crystal	system	method	result
4H-silicon carbide	S–S defect pair (S_C–S_C), 4H polytype, charge state 0, point group Cs	RPBE at r²SCAN's lattice	average distance between the defect S atom and 3 neighboring Si atoms 2.171 Å
Si (silicon)	Se–S defect pair (Se_Si–S_Si), charge state 0, C_3v symmetry	HSE06 at r²SCAN's lattice	⟨d(S–Si)⟩ (defect S, 3 neighbors, 64-site cell, 1 k-point) 2.296 Å